DFT results

Compound	Symmetry	System	Method	Result
RuNiSi	Pnma	-	HSE06	density of states within about 0.4 eV of the Fermi level 0.482 states/eV per atom
Ba-Mg-Sn compound BaMg6Sn2	P4/mmm	-	PBEsol	density of states within about 0.4 eV of the Fermi level 0.344 states/eV per atom
Hf5ZrC4N2	C2/m	-	r²SCAN	density of states within about 0.4 eV of the Fermi level 0.154 states/eV per atom; energy of mixing from Zr3C2N and Hf3C2N in the P-3m1 structure 4.100 meV/atom
strontium silver copper phosphide Sr2AgCu3P4	P-4m2	neutral copper on the phosphorus site (site 1 of 3), 30-atom supercell	HSE06	density of states within about 0.4 eV of the Fermi level 0.250 states/eV per atom
radium calcium platinum oxide Ra2CaPtO6	Fm-3m	neutral radium on the calcium site, 40-atom supercell	PBEsol	density of states within about 0.4 eV of the Fermi level 0.652 states/eV per atom
Mg7AgSi4	P-1	close pair	HSEsol	density of states within about 0.4 eV of the Fermi level 0.223 states/eV per atom
Pt-Au-Zn compound PtAu2Zn	I-4m2	silver incorporated on the platinum sublattice, 1 in every 8 substituted	PBEsol	density of states within about 0.4 eV of the Fermi level 0.262 states/eV per atom
Ba4BiTeO	P2_1/m	neutral vacancy on the barium sublattice (14-fold site), 28-atom supercell	r²SCAN	density of states within about 0.4 eV of the Fermi level 0.510 states/eV per atom